{"formula": "amorphous germanium-arsenic-selenium (16 at.% Ge, 11 at.% As and 73 at.% Se)", "xc": "r²SCAN+rVV10", "remark": "a learned potential made the glass; this method failed its lab check; its conductivities tend to be low", "κ_AF at 100 K [W/(m K)]": 0.125, "κ_AF at 150 K [W/(m K)]": 0.132, "κ_AF at 200 K [W/(m K)]": 0.135, "κ_AF at 250 K [W/(m K)]": 0.137, "κ_AF at 400 K [W/(m K)]": 0.139, "κ_AF at 500 K [W/(m K)]": 0.140}
{"formula": "amorphous Al-B-Si-O (cation ratio Al:B:Si = 52:25:23)", "xc": "r²SCAN+rVV10", "remark": "a learned potential made the glass; this method failed its lab check; its conductivities tend to be low", "κ_AF at 100 K [W/(m K)]": 0.422, "κ_AF at 150 K [W/(m K)]": 0.614, "κ_AF at 200 K [W/(m K)]": 0.757, "κ_AF at 250 K [W/(m K)]": 0.861, "κ_AF at 400 K [W/(m K)]": 1.04, "κ_AF at 500 K [W/(m K)]": 1.10}
{"formula": "amorphous Si-Ge-Ca-O (cation ratio Si:Ge:Ca = 56:36:8)", "xc": "r²SCAN+rVV10", "remark": "a learned potential made the glass; this method failed its lab check; its conductivities tend to be low", "κ_AF at 100 K [W/(m K)]": 0.420, "κ_AF at 150 K [W/(m K)]": 0.546, "κ_AF at 200 K [W/(m K)]": 0.624, "κ_AF at 250 K [W/(m K)]": 0.678, "κ_AF at 400 K [W/(m K)]": 0.773, "κ_AF at 500 K [W/(m K)]": 0.807}
{"formula": "amorphous Sn-Ga-W-O (cation ratio Sn:Ga:W = 52:31:17)", "xc": "r²SCAN+rVV10", "remark": "a learned potential made the glass; this method failed its lab check; its conductivities tend to be low", "κ_AF at 600 K [W/(m K)]": 0.857}
{"formula": "amorphous Ge28As27Te26S19", "xc": "r²SCAN+rVV10", "remark": "a learned potential made the glass; this method failed its lab check; its conductivities tend to be low", "κ_AF at 600 K [W/(m K)]": 0.152}
{"formula": "amorphous germanium-tellurium-sulfur (50 at.% Ge, 23 at.% Te and 27 at.% S)", "xc": "r²SCAN+rVV10", "remark": "a learned potential made the glass; this method failed its lab check; its conductivities tend to be low", "κ_AF at 600 K [W/(m K)]": 0.196}
{"formula": "amorphous Si-Na-Al-O (cation ratio Si:Na:Al = 54:30:16)", "xc": "r²SCAN+rVV10", "remark": "a learned potential made the glass; this method failed its lab check; its conductivities tend to be low", "κ_AF at 600 K [W/(m K)]": 0.998}
{"formula": "amorphous Sb22As19Se59", "xc": "r²SCAN+rVV10", "remark": "a learned potential made the glass; this method failed its lab check; its conductivities tend to be low", "κ_AF at 600 K [W/(m K)]": 0.162}